[a mean-field microkinetic model on optB88-vdW//rev-vdW-DF2 (worse than guessing on published processes)] thermal ALD of Mo on Mo(110) from Mo((CH3)3CN)2(N(CH3)2)2, then O2, then CH3OH, doses: 10 Pa for 2 s then 100 Pa for 10 s then 100 Pa for 10 s, with 5 s purges (remark: this model missed its lab check; the model has no sink for the precursor's carbon, so any that stays limits growth; saturation is unsure, as dense layers rebuild the surface; no growth of Mo, with solid MoO2 favoured; that may be false, as this functional puts deposition too far uphill): net Mo growth per cycle (100 °C) = 0.00 atoms/nm², net Mo growth per cycle (200 °C) = 0.00 atoms/nm²